Crystal  Space group  System  Method  Remark  Result
aluminum  Fm-3m  interstitial O paired with Co substituting for Al, 108-atom host supercell  PBEsol on rescaled r2SCAN geometries  not checked against measurements; too high if the lone guest has a lower state with a moment; may not be converged with the k-mesh  binding energy (of the most stable configuration found, positive if they attract) 0.027 eV
ruthenium metal  P6_3/mmc  Cl-O complex (off-center substitutional Cl at the Ru site, interstitial O), 96-site cell, pair separation 2.18 Å, no common host neighbours, Cl with 3 and O with 3 Ru neighbours  PBEsol on rescaled r2SCAN geometries  not checked against measurements; may include binding to the vacancy beside Cl; the interaction reaches far, so further shells and periodic images may matter  binding energy (positive if they attract) 1.502 eV